With DD-r2SCANH, we obtain for As incorporated on the Se sublattice in tetragonal Sr5Se4Te in I4/m (1 in 16) a computed occupied-unoccupied gap of 1.755 eV, a net spin magnetisation per cell of 1 μ_B and a maximum spin magnetic moment on a single atom of 0.621 μ_B. With BLYP, we obtain for a neutral Sb vacancy (site 4 of 4) in InGa4AlSb6 in Cm (36-atom cell) a computed occupied-unoccupied gap of 0.000 eV. Calculations on the neutral Os vacancy in monoclinic OsRuSe4 in P2/m (24-atom cell) with WC yield a computed occupied-unoccupied gap of 0.000 eV. With DD-RSH-CAM, we obtain for Ni incorporated on the Se sublattice (3-fold site) in monoclinic Bi2Se3O10 in C2/c (1 in 6) a computed occupied-unoccupied gap of 2.909 eV, a net spin magnetisation per cell of 4 μ_B and a maximum spin magnetic moment on a single atom of 1.948 μ_B.